InGaZnO<sub>4</sub> in a low-density amorphous state at 5.53 g/cm³, Ga atom (bonded to 4 O at 1.82 to 1.90 Å) (the lower in coupling of 2 such), pristine, quenched model 7 | LAK on r²SCAN geometries (remark: such values missed their lab check; a learned potential made the glass) | quadrupole coupling C_Q of ⁷¹Ga: -18.5 MHz